Calculated properties

Crystal & Symmetry & System & Functional & Remark & Result \\
\hline
LaPt2Ga2 & P4/nmm & - & PBEsol+SOC & - & density of states within about 0.4 eV of the Fermi level 0.646 states/eV per atom \\
Ta2Pd & P4/nmm & - & r²SCAN & doubtful: two programs disagree under PBEsol & refractive index at 589 nm 3.784; extinction coefficient at 193 nm 2.856 \\
Po2Bi2S & - & two-dimensional (2D) nanosheet, bilayer, parallel stacking, Po over Bi & HSE06+D3 & - & lattice constant a 4.287 Å; mean distance to the nearest neighbour 3.039 Å; height between the outermost atoms 17.49 Å; spacing of the two layers' centres 10.38 Å \\
K2Ga2O2TeS & Pmm2 & 2/2 superlattice & GGA-PBEsol & - & formation energy -1.12 eV per atom \\
TaPdPtNi & P4/nmm & 1/1 superlattice & WC & - & formation energy -0.55 eV per atom \\
MoPt2 & Immm & - & RPA@r2SCAN & - & formation energy -0.40 eV per atom \\
Ag2ScInS4 & I-4 & 1/1 superlattice & PET-MAD-S 1.6 (machine-learned potential) & - & elastic Debye temperature 173.3 K \\
Ti4InPb & Amm2 & 1 + 1 superlattice & LAK & - & computed band gap 0.00 eV \\
Y3Ru2Cd & P4/mmm & - & MS1 & doubtful: it includes the strain energy of another functional's geometry & formation energy -0.37 eV per atom \\
Cu3Ag3In2 & R-3m & 2 + 2 superlattice & r²SCAN & - & computed band gap 0.00 eV \\
Mn2SSe2 & - & two-dimensional (2D) nanosheet, bilayer, parallel stacking, Se over S & SOGGA & - & work function 5.28 eV \\
AgRuRh2Co2 & Pmm2 & 1/1 superlattice & r²SCAN & - & density of states within about 0.4 eV of the Fermi level 0.969 states/eV per atom; spin polarisation near the Fermi level -24.61 %; largest spin moment on one atom 2.099 μB \\